Formula & Symmetry & Theory & Remark & Electron effective mass [electron masses] \\
\hline
Al$_7$P$_5$Sb$_2$ & R3m & MS0 & - & 0.35 \\
CdPb$_2$I$_6$ & C2/m & MS0 & - & 0.44 \\
Cu$_3$NbSe$_3$Te & R3m & PBEsol & - & 1.02 \\
Mg3In2Se6 & R3 & r²SCAN & - & 0.21 \\
Mg2CdZnS4 & R3m & PBEsol & - & 0.28 \\
ordered Mg$_{0.5}$Cd$_{0.5}$O & I$\bar{4}$2d & AK13 & - & 0.40 \\
SrMgC$_4$ & Cmmm & r²SCAN & - & 0.50 \\
ordered BiSbS$_{1.5}$Se$_{1.5}$ & R3m & TM & - & 0.21 \\
Sr5MgSe6 & C2/m & PBEsol & doubtful & 0.39 \\
YScO4 & Cm & LDA & doubtful & 1.13 \\
Be2STe & I-42d & r²SCAN & doubtful & 0.34 \\
TlGaAl3As5 & Imm2 & SOGGA & - & 0.05 \\